Simulation summary

crystal; space group; system; functional; remark; result
Ca3V2O8; C2/m; Zr at the vanadium position, 1 in every 8 substituted; PBEsol; -; "net spin moment of the cell 1 μB; largest spin moment on one atom 0.355 μB"
TlInF3; I4/mmm; -; r²SCAN; -; electron effective mass 0.92 m_e
Co4Pt(110) slab; I4/m; film 4.0 angstroms in thickness; r²SCAN; -; work function 4.13 eV
TaMoIr2Co4; Amm2; neutral missing Ir atom, 32 atoms per supercell; PBEsol; doubtful: the cells may be in different spin or electronic states, so their differences needn't come from the stated change; "spin polarisation near the Fermi level -3.66 %; net spin moment of the cell 1.974 μB"